First-principles data

r²SCAN-D4//ωB97X-D3(BJ) predicts that gaseous Mo(C4H6) (name: (butadiene)molybdenum) (remark: not checked against measurements; a ground state's spin is unsure) has a vertical ionization energy of 5.96 eV, an adiabatic ionization energy of 5.71 eV, a vertical electron affinity of 0.65 eV, an adiabatic electron affinity of 0.75 eV and an anion vertical detachment energy of 0.79 eV.

PBE0-D3(BJ)//ωB97X-D3(BJ) predicts that gaseous MoCp(NO) (name: (cyclopentadienyl)(nitrosyl)molybdenum) (remark: not checked against measurements; a ground state's spin is unsure) has a vertical ionization energy of 6.63 eV, an adiabatic ionization energy of 6.41 eV, a vertical electron affinity of 1.07 eV and an adiabatic electron affinity of 1.29 eV.

ωB97M-V//ωB97X-D3(BJ) predicts that gaseous La(NH2)3 (name: triamidolanthanum) (remark: not checked against measurements) has a vertical ionization energy of 8.41 eV, an adiabatic ionization energy of 7.63 eV, an adiabatic electron affinity of 0.13 eV and an anion vertical detachment energy of 0.30 eV.

B2GP-PLYP-D3(BJ)//ωB97X-D3(BJ) predicts that gaseous SnH3I (name: trihydridoiodotin) (remark: not checked against measurements) has a vertical ionization energy of 9.45 eV, an adiabatic ionization energy of 9.11 eV and an adiabatic electron affinity of 0.85 eV.

PBE0-D3(BJ)//ωB97X-D3(BJ) gives gaseous CH2=CF (name: 1-fluorovinyl radical) (remark: not checked against measurements) a vertical ionization energy of 10.51 eV, a vertical electron affinity of 0.62 eV and an anion vertical detachment energy of 2.02 eV.

B2GP-PLYP-D3(BJ)//ωB97X-D3(BJ) gives gaseous TiHF2 (name: difluorohydridotitanium) (remark: not checked against measurements) a vertical ionization energy of 9.40 eV, an adiabatic ionization energy of 8.99 eV, a vertical electron affinity of 0.82 eV, an adiabatic electron affinity of 1.06 eV and an anion vertical detachment energy of 1.34 eV.

B2GP-PLYP-D3(BJ)//ωB97X-D3(BJ) gives gaseous Pt(CO)2(PF3) (name: dicarbonyl(trifluorophosphine)platinum) (remark: not checked against measurements) a vertical ionization energy of 9.45 eV, an adiabatic ionization energy of 8.49 eV, a vertical electron affinity of 1.18 eV, an adiabatic electron affinity of 1.48 eV and an anion vertical detachment energy of 1.64 eV.

PBE0-D3(BJ)//ωB97X-D3(BJ) predicts that gaseous Mo(CO)3(CNMe) (name: tricarbonyl(methyl isocyanide)molybdenum) has a vertical ionization energy of 7.48 eV.

ωB97M-V//ωB97X-D3(BJ) gives gaseous Sn(SiMe3)Cl3 (name: trichloro(trimethylsilyl)tin) (remark: not checked against measurements) a vertical ionization energy of 9.81 eV, an adiabatic ionization energy of 9.05 eV, an adiabatic electron affinity of 1.56 eV and an anion vertical detachment energy of 3.19 eV.

CCSD(T)//ωB97X-D3(BJ) gives gaseous GaEt2 (name: diethylgallium) (remark: not checked against measurements) a vertical ionization energy of 6.78 eV, an adiabatic ionization energy of 5.82 eV, a vertical electron affinity of 0.75 eV, an adiabatic electron affinity of 1.12 eV and an anion vertical detachment energy of 1.38 eV.

ωB97M-V//ωB97X-D3(BJ) gives gaseous Ta(NtBu)Br3 (name: tribromo(tert-butylimido)tantalum) (remark: not checked against measurements) a vertical ionization energy of 9.46 eV, an adiabatic ionization energy of 9.01 eV, a vertical electron affinity of 1.14 eV, an adiabatic electron affinity of 1.49 eV and an anion vertical detachment energy of 1.96 eV.

PBE0-D3(BJ)//ωB97X-D3(BJ) predicts that gaseous BMe2(SMe) (name: (methanethiolato)dimethylborane) (remark: not checked against measurements) has a vertical ionization energy of 9.29 eV and an adiabatic ionization energy of 8.82 eV.

r²SCAN-D4//ωB97X-D3(BJ) gives gaseous PtBr(CO)2 (name: bromodicarbonylplatinum) (remark: not checked against measurements) a vertical ionization energy of 8.61 eV, an adiabatic ionization energy of 8.42 eV, a vertical electron affinity of 2.30 eV, an adiabatic electron affinity of 3.21 eV and an anion vertical detachment energy of 3.73 eV.

CCSD(T)//ωB97X-D3(BJ) predicts that gaseous CCl (name: chloromethylidyne radical) (remark: not checked against measurements) has a vertical ionization energy of 8.95 eV, a vertical electron affinity of 0.83 eV and an anion vertical detachment energy of 1.52 eV.

PBE0-D3(BJ)//ωB97X-D3(BJ) gives gaseous SiF3(OSiH3) (name: trifluoro(siloxy)silane) (remark: not checked against measurements) a vertical ionization energy of 12.03 eV and an adiabatic ionization energy of 11.05 eV.

PBE0-D3(BJ)//ωB97X-D3(BJ) gives gaseous GeBr2I (name: dibromoiodogermyl radical) (remark: not checked against measurements) a vertical ionization energy of 8.74 eV, an adiabatic ionization energy of 7.95 eV and an adiabatic electron affinity of 3.71 eV.

ωB97M-V//ωB97X-D3(BJ) predicts that gaseous SiO (name: silicon monoxide) has a vertical ionization energy of 11.51 eV and an adiabatic ionization energy of 11.50 eV.

ωB97M-V//ωB97X-D3(BJ) gives gaseous BH3(NHMe2) (name: (dimethylamine)trihydridoboron) (remark: not checked against measurements) a vertical ionization energy of 10.38 eV and an adiabatic ionization energy of 8.85 eV.

B2GP-PLYP-D3(BJ)//ωB97X-D3(BJ) gives gaseous CrO2 (name: chromium dioxide) (remark: not checked against measurements; the double hybrid and the other functionals disagree; spin-contaminated) a vertical ionization energy of 11.69 eV.

CCSD(T)//ωB97X-D3(BJ) gives gaseous ICl3 (name: iodine trichloride) (remark: not checked against measurements) a vertical ionization energy of 10.30 eV, an adiabatic ionization energy (the cation is rearranged) of 9.61 eV, a vertical electron affinity of 2.39 eV, an adiabatic electron affinity of 3.61 eV and an anion vertical detachment energy of 4.32 eV.

ωB97M-V//ωB97X-D3(BJ) gives gaseous Ti(NH2)3 (name: triamidotitanium) (remark: not checked against measurements) a vertical ionization energy of 6.68 eV and an adiabatic ionization energy of 6.49 eV.

r²SCAN-D4//ωB97X-D3(BJ) gives gaseous SnMeEt (name: ethyl(methyl)tin) (remark: not checked against measurements) a vertical ionization energy of 7.68 eV, an adiabatic ionization energy of 7.36 eV, a vertical electron affinity of 0.82 eV, an adiabatic electron affinity of 0.93 eV and an anion vertical detachment energy of 0.95 eV.

ωB97M-V//ωB97X-D3(BJ) gives gaseous HfMe(NMe2) (name: (dimethylamido)(methyl)hafnium) (remark: not checked against measurements; the spin-orbit correction may lower a closed shell slightly too much) a vertical ionization energy of 6.39 eV and an adiabatic ionization energy of 6.19 eV.

PBE0-D3(BJ)//ωB97X-D3(BJ) gives gaseous Ge(SH)3 (name: tris(sulfanyl)germanium) (remark: not checked against measurements) a vertical ionization energy of 7.99 eV, an adiabatic ionization energy of 7.04 eV, a vertical electron affinity of 1.94 eV, an adiabatic electron affinity of 2.74 eV and an anion vertical detachment energy of 3.41 eV.